Calculations on an Y atom occupying a Si lattice site (Y(Si)) in zincblende GeSi in F-43m (1×10²⁰ cm⁻³ of off-center yttrium in the +1 charge state, ordered host model, no scattering by free electrons or holes) with HSE06 (partly with r2SCAN force constants) + T-matrix and Boltzmann transport (remark: the same calculation in r2SCAN missed its lab check on dopants that give free carriers; rough, as its electronic state depends on the k-points; the real, disordered material conducts heat much less well) yield a mean phonon scattering rate at 0.5 THz due solely to defect-induced IFC changes of 0.074 ns⁻¹, a mean phonon scattering rate at 1 THz due solely to defect-induced IFC changes of 1.4 ns⁻¹, a mean phonon scattering rate at 1.5 THz due solely to defect-induced IFC changes of 69 ns⁻¹, a mean phonon scattering rate at 2 THz due solely to defect-induced IFC changes of 100 ns⁻¹, a mean phonon scattering rate at 3 THz due solely to defect-induced IFC changes of 150 ns⁻¹ and a mean phonon scattering rate at 4 THz due solely to defect-induced IFC changes of 110 ns⁻¹. Calculations on a Br atom occupying an As lattice site in zinc-blende GaAs in #216 (1×10²⁰ cm⁻³ of defects in the +2 charge state, neglecting phonon-carrier scattering) with PBEsol (partly with r2SCAN force constants) + T-matrix and Boltzmann transport (remark: the same calculation in r2SCAN missed its lab check on dopants that give free carriers; the defect's scattering is probably a little low) yield a mean phonon scattering rate at 0.5 THz due solely to defect-induced IFC changes of 0.065 ns⁻¹, a mean phonon scattering rate at 1 THz due solely to defect-induced IFC changes of 1.4 ns⁻¹, a mean phonon scattering rate at 1.5 THz due solely to defect-induced IFC changes of 14 ns⁻¹, a mean phonon scattering rate at 2 THz due solely to defect-induced IFC changes of 36 ns⁻¹, a mean phonon scattering rate at 3 THz due solely to defect-induced IFC changes of 57 ns⁻¹ and a mean phonon scattering rate at 4 THz due solely to defect-induced IFC changes of 100 ns⁻¹. With PBEsol (partly with r2SCAN force constants) + T-matrix and Boltzmann transport, we obtain for Si on P's site in zinc-blende AlP in F-43m (charge -1, no free-carrier scattering, 1e20 defects/cm³) (remark: the same calculation in r2SCAN missed its lab check on dopants that give free carriers; the defect's scattering is probably a little low; the change in the bonds probably reaches beyond the atoms calculated) a mean phonon scattering rate at 1 THz due solely to defect-induced IFC changes of 0.025 ns⁻¹, a mean phonon scattering rate at 1.5 THz due solely to defect-induced IFC changes of 0.14 ns⁻¹, a mean phonon scattering rate at 2 THz due solely to defect-induced IFC changes of 0.56 ns⁻¹, a mean phonon scattering rate at 3 THz due solely to defect-induced IFC changes of 15 ns⁻¹, a mean phonon scattering rate at 4 THz due solely to defect-induced IFC changes of 52 ns⁻¹ and a mean phonon scattering rate at 6 THz due solely to defect-induced IFC changes of 36 ns⁻¹. With r2SCAN + T-matrix and Boltzmann transport, we obtain for Pt on C's site in C in Fd-3m (charge +2, no free-carrier scattering, 1e20 defects/cm³) (remark: this method missed its lab check on dopants that give free carriers) a mean phonon scattering rate at 4 THz due solely to defect-induced IFC changes of 0.15 ns⁻¹, a mean phonon scattering rate at 6 THz due solely to defect-induced IFC changes of 0.82 ns⁻¹, a mean phonon scattering rate at 8 THz due solely to defect-induced IFC changes of 2.9 ns⁻¹, a mean phonon scattering rate at 12 THz due solely to defect-induced IFC changes of 33 ns⁻¹, a mean phonon scattering rate at 16 THz due solely to defect-induced IFC changes of 170 ns⁻¹ and a mean phonon scattering rate at 24 THz due solely to defect-induced IFC changes of 98 ns⁻¹. With r2SCAN + T-matrix and Boltzmann transport, we obtain for substitutional F (F(Si)) in diamond cubic Si in Fd-3m (charge 0, spin moment 1 μ_B, F off-site after relaxation, vacancy–interstitial-like geometry, n_def = 1×10^20 cm^-3) (remark: this method missed its lab check; leaves out scattering by the defect's spin or reorientation; rough, as its spin state depends on the k-points; rough, as an atom is too loosely held to be harmonic) a mean phonon scattering rate at 1 THz due solely to defect-induced IFC changes of 1.1 ns⁻¹, a mean phonon scattering rate at 1.5 THz due solely to defect-induced IFC changes of 14 ns⁻¹, a mean phonon scattering rate at 2 THz due solely to defect-induced IFC changes of 450 ns⁻¹, a mean phonon scattering rate at 3 THz due solely to defect-induced IFC changes of 110 ns⁻¹, a mean phonon scattering rate at 4 THz due solely to defect-induced IFC changes of 150 ns⁻¹ and a mean phonon scattering rate at 6 THz due solely to defect-induced IFC changes of 170 ns⁻¹. With HSE06 (partly with r2SCAN force constants) + T-matrix and Boltzmann transport, we obtain for a Cl atom occupying a C lattice site (Cl(C)) in 3C-SiC in F-43m (1×10²⁰ cm⁻³ of defects in the +1 charge state, neglecting phonon-carrier scattering) (remark: the same calculation in r2SCAN missed its lab check on dopants that give free carriers; the defect's scattering is probably a little low; from a small supercell, whose images affect the defect strongly) a mean phonon scattering rate at 2 THz due solely to defect-induced IFC changes of 0.18 ns⁻¹, a mean phonon scattering rate at 3 THz due solely to defect-induced IFC changes of 1.3 ns⁻¹, a mean phonon scattering rate at 4 THz due solely to defect-induced IFC changes of 6.6 ns⁻¹, a mean phonon scattering rate at 6 THz due solely to defect-induced IFC changes of 240 ns⁻¹, a mean phonon scattering rate at 8 THz due solely to defect-induced IFC changes of 110 ns⁻¹ and a mean phonon scattering rate at 12 THz due solely to defect-induced IFC changes of 110 ns⁻¹. With PBEsol (partly with r2SCAN force constants) + T-matrix and Boltzmann transport, we obtain for substitutional Ca (Ca(Ge)) in diamond-cubic Ge in Fd-3m (q = -2, Ca relaxed into a vacancy–Ca_i-like complex, phonon–electron scattering omitted, n_def = 1 × 10^20 cm^-3) (remark: the same calculation in r2SCAN missed its lab check on dopants that give free carriers; from a small supercell, whose images affect the defect strongly; the host's gap nearly or wholly closes in this functional; rough, as an atom is too loosely held to be harmonic; sensitive to a small gap between the defect's levels) a mean phonon scattering rate at 0.5 THz due solely to defect-induced IFC changes of 0.43 ns⁻¹, a mean phonon scattering rate at 1 THz due solely to defect-induced IFC changes of 93 ns⁻¹, a mean phonon scattering rate at 1.5 THz due solely to defect-induced IFC changes of 110 ns⁻¹, a mean phonon scattering rate at 2 THz due solely to defect-induced IFC changes of 120 ns⁻¹, a mean phonon scattering rate at 3 THz due solely to defect-induced IFC changes of 100 ns⁻¹ and a mean phonon scattering rate at 4 THz due solely to defect-induced IFC changes of 150 ns⁻¹. With HSE06 (partly with r2SCAN force constants) + T-matrix and Boltzmann transport, we obtain for Ni in an interstitial position (Ni(i)) in B3 AlSb (electrically neutral, 1x10^20 defects/cc) (remark: the same calculation in r2SCAN missed its lab check) a mean phonon scattering rate at 0.5 THz due solely to defect-induced IFC changes of 0.012 ns⁻¹, a mean phonon scattering rate at 1 THz due solely to defect-induced IFC changes of 0.31 ns⁻¹, a mean phonon scattering rate at 1.5 THz due solely to defect-induced IFC changes of 6.7 ns⁻¹, a mean phonon scattering rate at 2 THz due solely to defect-induced IFC changes of 34 ns⁻¹ and a mean phonon scattering rate at 3 THz due solely to defect-induced IFC changes of 30 ns⁻¹. Calculations on a Gd atom occupying an In lattice site (Gd(In)) in cubic InP in F-43m (electrically neutral, 1x10^20 defects/cc) with HSE06 (partly with r2SCAN force constants) + T-matrix and Boltzmann transport (remark: the same calculation in r2SCAN missed its lab check) yield a mean phonon scattering rate at 0.5 THz due solely to defect-induced IFC changes of 0.11 ns⁻¹, a mean phonon scattering rate at 1 THz due solely to defect-induced IFC changes of 2.7 ns⁻¹, a mean phonon scattering rate at 1.5 THz due solely to defect-induced IFC changes of 41 ns⁻¹, a mean phonon scattering rate at 2 THz due solely to defect-induced IFC changes of 51 ns⁻¹ and a mean phonon scattering rate at 3 THz due solely to defect-induced IFC changes of 16 ns⁻¹. With HSE06 (partly with r2SCAN force constants) + T-matrix and Boltzmann transport, we obtain for an Y atom occupying an In lattice site (Y(In)) in ZnInGaO4 in R3m (ordered model, charge q = 0, n_def = 1×10²⁰ cm⁻³) (remark: the same calculation in r2SCAN missed its lab check; the real, disordered material conducts heat much less well) a mean phonon scattering rate at 0.5 THz due solely to defect-induced IFC changes of 0.0015 ns⁻¹, a mean phonon scattering rate at 1 THz due solely to defect-induced IFC changes of 0.023 ns⁻¹, a mean phonon scattering rate at 1.5 THz due solely to defect-induced IFC changes of 0.11 ns⁻¹, a mean phonon scattering rate at 2 THz due solely to defect-induced IFC changes of 4.2 ns⁻¹, a mean phonon scattering rate at 3 THz due solely to defect-induced IFC changes of 15 ns⁻¹ and a mean phonon scattering rate at 4 THz due solely to defect-induced IFC changes of 12 ns⁻¹. With HSE06 (partly with r2SCAN force constants) + T-matrix and Boltzmann transport, we obtain for a Nb atom occupying a Zn lattice site (Nb(Zn)) in wurtzite ZnO in P63mc (1×10²⁰ cm⁻³ of defects in the +3 charge state, neglecting phonon-carrier scattering) (remark: the same calculation in r2SCAN missed its lab check on dopants that give free carriers; the defect's scattering is probably a little low; the change in the bonds probably reaches beyond the atoms calculated) a mean phonon scattering rate at 1.5 THz due solely to defect-induced IFC changes of 8.5 ns⁻¹, a mean phonon scattering rate at 2 THz due solely to defect-induced IFC changes of 32 ns⁻¹, a mean phonon scattering rate at 3 THz due solely to defect-induced IFC changes of 120 ns⁻¹ and a mean phonon scattering rate at 4 THz due solely to defect-induced IFC changes of 110 ns⁻¹. Calculations on Hf on B's site in zinc-blende BP in F-43m (charge +1, Hf relaxed off the site, no free-carrier scattering, 1e20 defects/cm³) with PBEsol (partly with r2SCAN force constants) + T-matrix and Boltzmann transport (remark: the same calculation in r2SCAN missed its lab check on dopants that give free carriers; from a small supercell, whose images affect the defect strongly) yield a mean phonon scattering rate at 1.5 THz due solely to defect-induced IFC changes of 0.18 ns⁻¹, a mean phonon scattering rate at 2 THz due solely to defect-induced IFC changes of 0.57 ns⁻¹, a mean phonon scattering rate at 3 THz due solely to defect-induced IFC changes of 3.3 ns⁻¹, a mean phonon scattering rate at 4 THz due solely to defect-induced IFC changes of 13 ns⁻¹, a mean phonon scattering rate at 6 THz due solely to defect-induced IFC changes of 210 ns⁻¹ and a mean phonon scattering rate at 8 THz due solely to defect-induced IFC changes of 150 ns⁻¹.